First-principles data

Compound, System, Theory, Remark, Result
clean TiN(100) surface, "diethylzinc adsorbed on a full inhibitor layer of aniline (bound by aniline → C6H6N* + ½ H2; 4.5 per nm²), 1.78 nm² periodic slab model", transition-state theory on r2SCAN+rVV10, not checked against measurements; with estimated vibrations, log10 of the first-order rate constant for molecular desorption in s⁻¹ at 150 °C 12.3
"Si0.5Ge0.5(100) with Si–Ge dimers each carrying OH on the Si and H on the Ge, the OH alternating sides along the row", "reaction O-H* + MoCl5 → O-MoCl4* + HCl at a full inhibitor layer of (dimethylamino)trimethylsilane (bound by SiMe3(NMe2) + H* → SiC3H9* + C2H7N; 3.3 per nm²), less one molecule per cell,, 1.22 nm² periodic slab, gas held at 10 Pa", transition-state theory on optB88-vdW//r2SCAN+rVV10, not checked against measurements; an electron may have moved between the precursor and the surface; one random arrangement of the alloy; with estimated vibrations, Arrhenius activation energy of the reaction from the adsorbed state at 400 °C 0.86 eV; decadic logarithm of the rate coefficient in s⁻¹ for reaction out of the adsorbed state at 400 °C 5.2; log10 of the reverse rate constant in s⁻¹ at 400 °C 6.7; log10 of the reaction probability per impingement at T = 400 °C -2.5
wurtzite CoO(0001) with 5.7 bridging OH per nm² (a model of native cobalt oxide), "tricarbonyl(trimethylenemethane)ruthenium adsorbed on a full inhibitor layer of butylphosphonic acid (bound by BuPO3H2 → PC4H10O3* + H*; 2.8 per nm²), less one molecule per cell,, 1.40 nm² periodic slab model", transition-state theory on optB88-vdW//r2SCAN+rVV10, not checked against measurements; this method nearly closes the oxide's gap; with estimated vibrations, Arrhenius desorption activation energy of the intact molecule at 250 °C 1.09 eV; log10 of the first-order rate constant for molecular desorption in s⁻¹ at 150 °C 4.6; log10 of the first-order rate constant for molecular desorption in s⁻¹ at 250 °C 7.1; log10 of the first-order rate constant for molecular desorption in s⁻¹ at 350 °C 8.7
clean Ru(0001), "reaction TaCl5 → TaCl4* + Cl* at a full inhibitor layer of butanethiol (bound by BuSH → C4H9S* + ½ H2; 5.7 per nm²), 1.57 nm² periodic slab, gas held at 10 Pa", transition-state theory on r2SCAN+rVV10, "not checked against measurements; an unconfirmed saddle; the inhibitors move aside, over an unknown barrier; with estimated vibrations", log10(A / s⁻¹) for the reaction from the adsorbed state at 400 °C 11.9; decadic logarithm of the rate coefficient in s⁻¹ for reaction out of the adsorbed state at 400 °C 0.2